{"formula": "orthorhombic Mn4FeNi3", "sg": "No. 42", "xc": "DFT-PBEsol", "remark": "doubtful", "ΔH_mix relative to MnFe (Pmmn) and MnNi (Pmmn) [meV atom⁻¹]": 13.17, "Poisson's ratio (Hill)": 0.190, "longitudinal acoustic velocity (polycrystalline average) [km s⁻¹]": 6.042, "polycrystalline transverse sound velocity [km s⁻¹]": 3.738, "Debye temperature from elastic constants [K]": 564.9}